Calculated properties

| Formula | Symmetry | System | Functional | Remark | E_surf [J m⁻²] |
|---|---|---|---|---|---|
| TaW2 | C2/m | (100) surface, 9.6 Å film | optPBE-vdW | doubtful: it includes the strain energy of another functional's geometry | 3.78 |
| CMn2Sc2Si2 | I4/mmm, tetragonal | (100) surface plane, 9.4-Å-thick slab | PBEsol | - | 1.94 |
| Al6Co5Ir | Cmmm, orthorhombic | (010) surface plane, 18.2-Å-thick slab | vdW-DF-cx | doubtful: it includes the strain energy of another functional's geometry | 2.58 |
| HfPd5In4 | P4/mmm | (110) surface, 9.4 Å film | PBEsol | - | 1.04 |
| C4SiTa2Ti | P3m1, trigonal | (11-20) surface plane, 4.9-Å-thick slab | HSE06 | doubtful: it includes the strain energy of another functional's geometry | 2.00 |
| Ba2Zn2Al | C2/m | (010) surface, 7.4 Å film | MACE-MPA-0 (machine-learned potential) | - | 0.39 |
| N2TeU2 | I4/mmm, tetragonal | (101) surface plane, 11.0-Å-thick slab | r2SCAN | doubtful: it includes the strain energy of another functional's geometry | 1.09 |
| Cd2CuInSe4 | Cm, monoclinic | (010) surface plane, 8.4-Å-thick slab | PET-OMAD-S (machine-learned potential) | - | 0.31 |